First-principles data

When YSiH (Cmcm) is calculated with r2SCAN, the average volume per atom is 15.0 Å³ per atom.